DFT results

Q: What does r2SCAN give for Ag3GeS4 in Pmn2_1, #31?
A: The formation energy is -0.23 eV per atom.